Calculated properties

At the hybrid DFT (HSE06) level, N substituting for O in zircon (ZrSiO4) (total magnetic moment 1 μB for q = +2 and 0 μB for q = +1, metastable configuration at q = +2) (remark: one charge is never the lowest (negative U); the same atoms are lower as another defect; such barriers missed their lab check, and real ones can be far lower) shows a classical capture barrier from the configuration-coordinate curves (hole capture at charge +1) of 0.02 eV and a Marcus capture barrier (hole capture at charge +1) of 0.03 eV. At the DFT (r2SCAN) level, an O atom (bonded to 4 In; 2.65 Å from the defect) at an O vacancy with one H 3.6 Å away (charge -1; as H on metal; the missing O was bonded to 2 In and 1 Zn; the metals nearest to the vacant site are Zn at 1.4 Å, Ga at 1.5 Å, In at 2.4 Å, Zn at 2.9 Å and Zn at 3.5 Å) in amorphous InGaZnO4 (cooled at 3 K/ps) (remark: not checked against measurements; a learned potential made the glass; metals trap two of the electrons, and in HSE06 such forms are almost never as stable as charge +1; without the cell's charged background, about 0.2 eV higher per unit of positive charge; with the core hole its sign may differ) shows an initial-state O 1s binding-energy shift (relative to its element's mean in the defect-free film) of -0.05 eV and an initial-state O 1s binding-energy shift (relative to the same atom without the defect) of -0.07 eV. According to DFT (r2SCAN), a Zn atom (with a share of the trapped electrons; neighbours O at 2.00, 2.08 and 2.18 Å; nearest metal Zn at 2.53 Å; 1.83 Å from the defect) at an O vacancy holding one H (charge -1; as H on metal; the missing O was bonded to 4 Zn; nearest metals Zn at 1.7 Å, Zn at 1.8 Å, Zn at 1.9 Å, Zn at 2.1 Å and Zn at 3.2 Å) in amorphous In-Zn oxide (In:Zn = 1:5) (remark: a learned potential made the glass; it may ionize in a larger cell; metals trap two of the electrons, and in HSE06 such forms are almost never as stable as charge +1) has a gain of s electrons in the atom's sphere (relative to the same atom without the defect) of 0.08. According to PBEsol on r2SCAN geometries, an interstitial Cr atom in tantalum nitride (Ta4N5) (I4/m) (remark: not checked against measurements) has a solution energy (against bulk Cr) of 1.34 eV. According to LAK on r2SCAN geometries, a Zn atom (bonded to 4 O; 3.13 Å from the defect) at an O vacancy holding one H (charge -1; as H on metal; the missing O was bonded to 1 In and 3 Zn; nearest metals In at 1.6 Å, Zn at 2.0 Å, Zn at 2.0 Å, Zn at 2.2 Å and Zn at 3.1 Å) in amorphous multicomponent oxide with In, Ga and Zn cations in a mole ratio of 2:1:3 (remark: such values missed their lab check; a learned potential made the glass; it may ionize in a larger cell; metals trap two of the electrons, and in HSE06 such forms are almost never as stable as charge +1) has a quadrupole coupling C_Q of ⁶⁷Zn of 18.1 MHz. According to transition-state theory with Eckart tunneling on PBE0-D3(BJ)//ωB97X-D3(BJ), the gas-phase protolysis GeH4 + (CH3)2NNH2 → GeH3NHN(CH3)2 + H2 (remark: the same calculation in ωB97M-V missed its lab check on rates) has a log10 of the rate constant in cm³ molecule⁻¹ s⁻¹ (100 °C, high-pressure limit) of -39.6, a log10 of the rate constant in cm³ molecule⁻¹ s⁻¹ (200 °C, high-pressure limit) of -34.2, a log10 of the rate constant in cm³ molecule⁻¹ s⁻¹ (300 °C, high-pressure limit) of -30.5 and a log10 of the rate constant in cm³ molecule⁻¹ s⁻¹ (400 °C, high-pressure limit) of -27.9. According to HSE06 + one-dimensional multiphonon theory, Ag substituting for In in bixbyite In2O3 (Ia-3) (6-fold O-coordinated In site, mean distance 2.19 Å, total magnetic moment 1 μB for q = +1 and 0 μB for q = 0, metastable configuration for q = +1) (remark: the host also self-traps holes; from an extrapolated curve; such values missed their lab check badly, and real capture can be far faster) has a direct multiphonon capture cross-section at 300 K (hole capture at charge 0) of 1.3e-15 cm², a direct multiphonon capture cross-section at 150 K (hole capture at charge 0) of 2e-15 cm², a direct multiphonon capture cross-section at 450 K (hole capture at charge 0) of 9.9e-16 cm², a direct multiphonon capture coefficient at 300 K (hole capture at charge 0) of 7e-09 cm³/s and an activation energy of the capture cross-section near 300 K (hole capture at charge 0) of -0.02 eV. At the DFT (r2SCAN) level, a complex of an interstitial H atom and N substituting for O in alpha-quartz SiO2 (P3221) (total magnetic moment 1 μB for q = -1 and 0 μB for q = -2, metastable configuration at q = -2) (remark: one charge is never the lowest (negative U); the pair isn't bound at some charges; one vibration describes it poorly; from an extrapolated curve; such barriers missed their lab check, and real ones can be far lower) shows a Marcus capture barrier (electron capture at charge -1) of 0.24 eV and a Marcus capture barrier (hole capture at charge -2) of 0.67 eV. According to rev-vdW-DF2, the band of the skeletal bend at N bonded to two C and Hf (mixed with the skeletal bend at Hf bonded to Ge and three N; the higher in wavenumber of 2 such; one mode per cell) at the reacting site after the step Ge-H* + Hf(NEtMe)4 → Ge-Hf(NEtMe)3* + HNEtMe on (2×1)-reconstructed Ge(100) surface with each dimer atom capped by a single H (slab model with a cell area of 1.3 nm²) (remark: not checked against measurements; the product may have lower forms) has an infrared intensity (per cell, field normal to the surface) of 0.9 km/mol. At the hybrid DFT (HSE06) level, Ag on Zn's site next to a vacancy of O in wurtzite ZnO (P63mc) (in its lowest form at each charge) (remark: not checked against measurements) shows a change in formation energy at a hydrostatic volume change of -1.5% (charge -1, Fermi level at the valence band top) of -50 meV, a change in formation energy at a hydrostatic volume change of +1.5% (charge -1, Fermi level at the valence band top) of 36 meV, a change in formation energy at -2% biaxial strain in the (001) plane (charge -1, Fermi level at the valence band top) of -124 meV, a change in formation energy at +2% biaxial strain in the (001) plane (charge -1, Fermi level at the valence band top) of 87 meV, a change in formation energy at -1% strain under uniaxial stress along [100] in the most favourable orientation (charge -1, Fermi level at the valence band top) of -33 meV and a change in formation energy at +1% strain under uniaxial stress along [100] in the most favourable orientation (charge -1, Fermi level at the valence band top) of -4 meV. At the DFT (r2SCAN) level, a Ga atom (neighbours O at 1.83, 1.85 and 1.86 Å; H at 1.64 Å; nearest metal In at 3.17 Å; 1.64 Å from the defect) at an O vacancy holding one H (charge -1; as H on metal; the missing O was bonded to 1 In and 2 Ga; nearest metals Ga at 1.7 Å, In at 2.0 Å, Ga at 3.0 Å, Ga at 3.5 Å and Ga at 3.5 Å) in indium gallium oxide (amorphous, 1 In per 1 Ga) (remark: not checked against measurements; a learned potential made the glass; it may ionize in a larger cell; metals trap two of the electrons, and in HSE06 such forms are almost never as stable as charge +1; includes a lasting rearrangement of the glass; without the cell's charged background, about 0.2 eV higher per unit of positive charge; with the core hole its sign may differ) shows an initial-state Ga 1s binding-energy shift (relative to its element's mean in the defect-free film) of 0.84 eV and an initial-state Ga 1s binding-energy shift (relative to the same atom without the defect) of 0.90 eV. At the DD-RSH-CAM level, Mo substituting for Ti in rhombohedral BaTiO3 shows a distance from the Mo atom to its nearest neighbour, O (charge -1) of 2.11 Å, a displacement of the Mo atom from the lattice site (charge -1) of 0.15 Å, a distance from the Mo atom to its nearest neighbour, O (charge -2) of 2.09 Å and a displacement of the Mo atom from the lattice site (charge -2) of 0.15 Å.